According to r2SCAN meta-GGA, W2Rh3Ir3 in Amm2 has an interband ε2 (3 eV) of 39 and an interband ε2 (5 eV) of 12.

At the r2SCAN meta-GGA level, HoRuB2 in Pnma shows an interband ε2 (0.5 eV) of 43, an interband ε2 (0.75 eV) of 22, an interband ε2 (1 eV) of 18, an interband ε2 (1.25 eV) of 19, an interband ε2 (1.5 eV) of 24 and an interband ε2 (2 eV) of 23.